amorphous mixed oxide of indium, gallium and zinc in the atomic proportions 2:3:1, In atom (bonded to 5 O; to 6 O without the defect; 2.48 Å from the defect) at an O vacancy (charge 0; the missing O was bonded to 2 In and 2 Ga; nearest metals Ga at 1.6 Å, In at 1.8 Å, In at 2.5 Å, Ga at 2.8 Å and Zn at 2.9 Å) / LAK on r²SCAN geometries (remark: such values missed their lab check, which had only other elements; a learned potential made the glass) / C_Q(¹¹⁵In): 258 MHz
fcc Cu Σ11 (332)[11̄0] symmetric tilt GB with N at the boundary, segregant areal density 0.83 nm^-2 / PBEsol (remark: the same calculation in r2SCAN missed its lab check) / E_seg at the most stable site (reference: most stable site in bulk Cu, negative = bound): -0.75 eV
ordinary-density a-SiO₂ constructed with a bond-switching algorithm, reaction Si-O + HCl → Si-Cl + H-O of one molecule with one Si-O bond, single 1.64 Å bond picked for low TS energy, attacked Si 4-fold coordinated by O, leaving O 2-fold coordinated by Si, bond angle at that O 113° / rev-vdW-DF2 on r²SCAN+rVV10 geometries (remark: the same calculation in r2SCAN+rVV10 missed its lab check on reaction energies; the glass is a bond-switching model) / E(product) − E(empty glass) − E(free molecule): 0.44 eV
pristine CoSi₂(111) terminated by a complete Si–Co–Si triple layer, Cl atom (bonded to Si and Co of the surface) of reacted WOCl4 (split into Cl2OW (on Co and Si), Cl (on Si) and Cl (on Co and Si)), surface coverage 0.91 nm⁻² / PBEsol ΔSCF on r²SCAN+rVV10 geometries (remark: not checked against measurements; other products may be lower) / BE(Cl 2p3/2) + Φ(adsorbate-free surface) − BE(Cl 2p3/2, Cl bonded to W in WOCl₄ gas): -2.03 eV
0.25 ML O(fcc)/Ir(111)-(2×2), Cl atom (in Cl3MoO; bonded to Mo, and to Ir of the surface) of reacted MoOCl4 (split into Cl3MoO (on Ir and O) and Cl (on Ir)), surface coverage 0.98 nm⁻² / r²SCAN on r²SCAN+rVV10 geometries (remark: other products may be lower) / Bader atomic charge q(Cl) in the electronic ground state: -0.45 e / Bader charge of Cl with the core hole (hole charge included): 0.03 e / ΔN_Bader of the adsorbate (core-hole state minus ground state, overestimates charge transfer): 0.71
rhombohedral LaAlO₃, Mn substitutional on Al, spin-polarized, total moment 4 μB at charge state 0 and 5 μB at charge state -1 / HSE06 (remark: such barriers missed their lab check, and real ones can be far lower) / Marcus electron-capture barrier, q = 0: 0.04 eV / hole capture barrier from Marcus theory (initial charge state -1): 0.74 eV
saddle point for F migration into the Sc-terminated (010) surface of ScSi, axes c < a < b, the most weakly bound atom of an adsorbed layer of 10.3 F atoms/nm² (6 per cell), with the others left on the surface, between its most stable site on the surface and that up to 2.15 Å deep / rev-vdW-DF2 (remark: the saddle leads to a state with another adatom moved) / perpendicular height of fluorine measured from the outermost atoms of the clean surface: 0.30 Å / nearest-neighbor F–Sc distance: 1.83 Å / minimum separation between this F and the remaining F adatoms: 2.77 Å / net Bader charge of F: -0.72 e
H_i defect in amorphous In-Ga-Mg oxide, cation ratio In:Ga:Mg = 1:1:1 / DD-PBE0 + transition-state theory with r²SCAN prefactors (remark: a learned potential made the glass; the activation energy is too high, to judge by measurements on In-Ga-Zn oxides) / standard deviation over samples of the activation energy of the defect's diffusivity at charge +1, 100 to 400 °C: 0.34 eV
ordered Hf₀.₅Zr₀.₅O₂ in Pc, F substitutional on O neighboring an Al substitutional on Hf, polar orthorhombic phase, Hf and Zr in alternate (001) planes, charge +1, spin 1/2, on the O site with 2 Hf and 1 Zr at a mean 2.11 Å, about C1 symmetry, nucleus: Hf with 7 O at 2.01 to 2.46 Å, 2.46 Å from the atom with the most spin / DD-PBE0 on HSE06 geometries (remark: a lower, rearranged state exists; the isotropic part lacks core polarization) / isotropic hyperfine coupling constant of ¹⁷⁷Hf: -8.45 MHz / dipolar ¹⁷⁷Hf hyperfine coupling constant T (A∥ = a_iso + 2T): -0.60 MHz
surface reaction CH₃CH(CH₃)OH* → CH₃CH(CH₃)O* + H* over Ru(0001) at a chd coverage of 1.9 per nm², 1.59 nm² cell, chd: 1,3-cyclohexadiene / r²SCAN+rVV10//rev-vdW-DF2 (remark: the same calculation in rev-vdW-DF2 missed its lab check on clean surfaces' barriers) / activation barrier relative to the adsorbed reactant: 0.33 eV
adsorption of SiH₂I₂ on bare hexagonal La₂O₃(0001), undissociated, 0.83 molecules/nm² / r²SCAN+rVV10 (remark: at best metastable, as a reacted form is lower in r2SCAN+rVV10) / shortest adsorbate–surface I–La distance: 3.40 Å / shortest adsorbate–surface H–La distance: 2.54 Å / shortest adsorbate–surface Si–O distance: 1.72 Å / largest I-Si bond length change, adsorbed minus free molecule: 0.220 Å / largest Si-H bond length change, adsorbed minus free molecule: 0.036 Å
alpha-Al₂O₃, Cr substitutional on Al, defects with charge -1 and 4 unpaired electrons, no phonon scattering by free carriers, mean over crystal directions / r²SCAN + T-matrix and Boltzmann transport (remark: this method missed its lab check on dopants that give free carriers; the defect's scattering is probably a little low; leaves out scattering by the defect's spin or reorientation) / threshold defect concentration (10% decrease in lattice thermal conductivity κ_lat, 300 K): 2.5e+19 cm⁻³ / threshold defect concentration (50% decrease in lattice thermal conductivity κ_lat, 300 K): 3.6e+20 cm⁻³